{"formula": "single-layer CuBiP₂Se₆ with the CuInP₂S₆ structure", "case": "fixed-lattice uniform reversal, at the transition state", "xc": "r2SCAN+rVV10", "remark": "not checked against measurements", "minimum bond length d(Bi–Se) for Bi in 6-fold coordination [Å]": 2.88, "longest Bi–Se bond length (6-fold coordinated Bi) [Å]": 3.02, "minimum bond length d(Cu–Se) for Cu in 6-fold coordination [Å]": 2.42, "longest Cu–Se bond length (6-fold coordinated Cu) [Å]": 3.37}